DFT results

gas-phase protolysis Ir(acac)(cod) + HCl → Ir(cod)Cl + Hacac, Hacac: acetylacetone (enol), acac: acetylacetonate, cod: 1,5-cyclooctadiene | PBE0-D3(BJ)//ωB97X-D3(BJ) (remark: the same calculation in ωB97M-V missed its lab check on transition metals' reaction enthalpies) | reaction enthalpy at 298 K 55.9 kJ/mol
gas-phase reaction Zr(OEt)4 + HF → ZrF(OEt)3 + EtOH | r²SCAN-D4//PBE0-D3(BJ) (remark: not checked against measurements) | reaction enthalpy at 298 K -50.9 kJ/mol